{"compound": "magnesium germanium nitride", "space_group": "Pca21", "method": "r²SCAN", "D_calc [g/cm³]": 4.42, "energy above the lowest-energy combination of other phases [meV per atom]": 15, "cohesive energy Ec [eV atom⁻¹]": 4.51, "observed": "MgGeN2 (Pna21): density = 4.41 g/cm³ (X-ray density, X-ray powder diffraction)"}
{"compound": "As2Te2Se", "space_group": "P21/c", "system": "temperature: 600, bands: hse06, carriers: electrons, doping: 19", "method": "AMSET without the carriers' screening of phonons (r²SCAN's bands fitted to HSE06's, with spin-orbit coupling)", "Seebeck coefficient calculated with AMSET at 600 K and an electron concentration of 10¹⁹ cm⁻³ [uV/K]": -344, "maximum n-type power factor at 600 K (AMSET) [μW/(cm K²)]": 11.0, "n-type PF_max at 600 K (AMSET, best axis) [μW/(cm K²)]": 31.9, "AMSET n-type PF_best/PF_worst at 600 K and the optimal doping for the best axis": 17.7, "peak n-type ZT at 600 K with an assumed lattice thermal conductivity": 0.49}
{"compound": "RaBa4Nb2O9", "space_group": "I4mm", "method": "r²SCAN", "volume per atom [Å³/atom]": 17.0}
{"compound": "Sr4IrO6", "space_group": "R-3c", "method": "r²SCAN", "bulk elastic modulus [GPa]": 106}